Calculated properties

- GaAs in F-43m, no. 216, ordered alloy formed by replacing 1 out of every 8 As atoms with Sb, neutral Ga8As7Sb cell of symmetry F-43m: DFT (PBEsol) mean lattice constant a (of the host's cell) 5.721 Å
- Si in Fd-3m, ordered alloy with Pb on 1 of 16 Si sites, neutral Si15Pb cell of symmetry F-43m: DFT (PBEsol) mean lattice constant a (of the host's cell) 5.520 Å
- AlN in P6_3mc, no. 186, ordered alloy formed by replacing 1 out of every 8 N atoms with C, wurtzite structure, neutral Al8N7C cell of symmetry Cm: DFT (PBEsol) mean lattice constant a (of the host's cell) 3.126 Å, mean lattice constant c (of the host's cell) 5.065 Å
- GaN in P6_3mc, no. 186, ordered alloy formed by replacing 1 out of every 8 Ga atoms with Al, wurtzite structure, neutral Ga7AlN8 cell of symmetry P3m1: RPBE mean lattice constant a (of the host's cell) 3.232 Å, mean lattice constant c (of the host's cell) 5.258 Å
- Ge in Fd-3m, no. 227, ordered alloy formed by replacing 1 out of every 16 Ge atoms with Ti, neutral Ge15Ti cell of symmetry F-43m: RPBE mean lattice constant a (of the host's cell) 5.848 Å